GaSc2AlN4 [Pmmm] by HSE06 (remark: without LO-TO splitting) → maximum zone-center phonon frequency (no LO-TO splitting) 730 cm^-1
PtS [P42/m], +1.5% biaxial strain in the (001) plane by r2SCAN → energy relative to the unstrained structure 6.030 meV/atom, ⟨σ∥⟩ (tension positive) 3.683 GPa
rhombohedral niobium disulphide [R3̄m], -1.5% isotropic strain within the (0001) plane by rVV10 → mean density of states in a window of roughly ±0.2 eV centred on EF 0.599 states/eV per atom, average band velocity magnitude at EF 4.317 10⁵ m/s, energy relative to the unstrained structure 4.746 meV/atom, ⟨σ∥⟩ (tension positive) -2.597 GPa
InAl3PSb3 [R3m] by DD-r²SCANH+SOC → theoretical band gap 0.90 eV
tetragonal Sc₂Ag₃ intermetallic [I4/mmm] by rev-vdW-DF2 → mean atomic volume 19.0 Å³ per atom
tetragonal copper zinc tin antimonide CuZnSn₂Sb₄ [I4̄], 4.5 GPa by HSE06 → mean atomic volume 28.4 Å³ per atom
Zr2S3Te [P3m1], -0.5% biaxial strain in the (0001) plane by LAK → theoretical band gap 0.00 eV
SnO2 [Ama2] by PBEsol → theoretical smallest direct gap 2.373 eV; vs lab value: SnO2 (P42/mnm): band gap 3.7 eV (n-type)
monoclinic ordered LiMgIn₀.₅Ga₀.₅O₃ [C2] by PBEsol → me* 0.31 m₀
rhombohedral BeZnSeTe [R3m], +4.5% strain along [11̄00], no Poisson relaxation by PBEsol (remark: doubtful) → ε∞ (isotropic average) 7.613, direction-averaged n(0) 2.759
cubic vanadium germanide V₇Ge [Pm3̄] by PBEsol (remark: without LO-TO splitting) → maximum zone-center phonon frequency (no LO-TO splitting) 318 cm^-1
tetragonal cobalt ruthenium palladium silicide Co₃RuPd₄Si₄ [I4̄2m] by PBEsol → mean atomic volume 12.9 Å³ per atom
tetragonal CsIF [I4/mmm] by r2SCAN → me* 1.09 m₀
cubic LiTaPtCd intermetallic [F4̄3m] by PBEsol → mean atomic volume 15.5 Å³ per atom
rhombohedral lanthanum indium silver sulfide LaIn₄AgS₈ [R3m] by PBEsol → bulk modulus B 65 GPa
orthorhombic CaPdAg intermetallic [Imma], constrained to the CaPdCu lattice by PBEsol → mean density of states in a window of roughly ±0.2 eV centred on EF 0.289 states/eV per atom, polarization-averaged intraband plasma energy 4.484 eV, direction-averaged ρλ 17.80 10⁻¹⁶ Ω m²